Computed values

1. Ba2YMoO6 (Fm-3m), bands: r2scan, kelvin: 600: r2SCAN+DMFT on the frontier bands at 600 K, paramagnetic paramagnet's lasting local moment along one axis by DMFT on the frontier bands 1 μB